Compound; System; Functional; Remark; Result
LiNbO3-type TaLiO3; substitutional tin on the lithium site (Sn_Li), chemical potentials referenced to the elemental phases; r2SCAN with HSE06 band edges; not checked against measurements; "formation energy with the Fermi level at midgap 1.09 eV; most stable charge state with the Fermi level at midgap 3 e"
a 5-atom W cluster on Mo(110); lowest form found, unreacted with the surface; r2SCAN+rVV10; this method missed its lab check; "energy gain per atom on clustering of isolated adatoms (positive if clustering is favorable) 0.58 eV; adatom detachment energy (one atom, final state an isolated adatom) 0.56 eV; E_form per atom (vs. bulk metal) 1.27 eV; average binding energy per atom of the supported cluster, free-atom reference (positive = bound) 7.08 eV; fragmentation energy, N → 3 + 2 atoms, both fragments adsorbed 1.30 eV"
amorphous InGaZnO4 of low density (5.24 g/cm³); "O atom (bonded to 2 In, 1 Ga and 1 Zn; 2.82 Å from the defect) at interstitial H (charge -1; as a hydroxyl; nearest metals In at 2.6 Å, In at 2.6 Å, Ga at 2.7 Å, Ga at 2.8 Å and In at 2.8 Å)"; r²SCAN; "not checked against measurements; a learned potential made the glass; metals trap two of the electrons, and in HSE06 such forms are almost never as stable as charge +1; without the cell's charged background, about 0.2 eV higher per unit of positive charge; with the core hole its sign may differ"; "initial-state contribution to the O 1s binding energy shift from the average over O atoms in the defect-free film 0.41 eV; initial-state contribution to the O 1s binding energy shift, referenced to the same atom with no defect present -0.09 eV"
gaseous In(OMe)3; name: trimethoxoindium; ωB97X-D3(BJ); -; "Hirshfeld partial charge on indium 0.81 e; Hirshfeld charge on each methoxy ligand -0.27 e"